DFT results

At the PBEsol+U level, CaNiCl6 (R-3) shows an elastic constant C33 of 72.46 GPa, an elastic constant C44 of 17.06 GPa, a polycrystalline Poisson's ratio ν (Hill average) of 0.358, a longitudinal wave velocity of the polycrystalline aggregate of 4.494 km/s, a polycrystalline shear wave velocity of 2.111 km/s and a θ_D from elastic constants of 254.6 K.
According to GW (G₀W₀@HSE06), Pb₃ZnSSe₃ (Amm2, no. 38) (at 1 GPa) has a calculated smallest direct gap of 0.898 eV.